First-principles data

P42/nmc tetragonal HfO2, Co on 6.25% of cation sites, compensating O vacancies on 3.12% of O sites, stress-free, Hf30Co2O62 SQS supercell, one configuration by r2SCAN+rVV10 (remark: the tetragonal cell is distorted, and is tetragonal only on average) → effective coordination number (ECN) of Co 5.0, average length of bonds to Co 2.061 Å, effective coordination number (ECN) of Hf 6.7, average length of bonds to Hf 2.132 Å, effective coordination number (ECN) of O 3.4, average length of bonds to O 2.130 Å
O-deficient, Co-doped monoclinic Hf0.5Zr0.5O2 (P21/c), 9.38% of cation sites holding Co and 4.69% of O sites empty for charge neutrality, stress-free, Zr15Hf14Co3O61 SQS supercell, one configuration by r2SCAN+rVV10 → effective coordination number (ECN) of Co 5.7, average length of bonds to Co 2.116 Å, effective coordination number (ECN) of Hf 6.5, average length of bonds to Hf 2.112 Å, effective coordination number (ECN) of Zr 6.5, average length of bonds to Zr 2.133 Å